{"formula": "Gd2 O5 Zr1", "sg": "Cmcm, no. 63", "xc": "r²SCAN", "mean linear thermal expansion at 300 K [ppm/K]": 4.3, "mean linear thermal expansion from 300 to 1000 K [ppm/K]": 5.3, "fully quasi harmonic thermal expansion at 300 K [ppm/K]": 4.4, "mean Gruneisen parameter at 300 K": 0.88, "thermal pressure at 300 K [MPa/K]": 1.8, "zero point swelling [% of volume]": 0.51}
{"formula": "Y3AlO6", "sg": "R-3", "case": "holes", "xc": "r2SCAN with spin–orbit coupling", "highest power factor over relaxation time (300 K) [×10¹⁰ W/(m K² s)]": 16, "highest power factor over relaxation time (600 K) [×10¹⁰ W/(m K² s)]": 25, "highest power factor over relaxation time (900 K) [×10¹⁰ W/(m K² s)]": 28}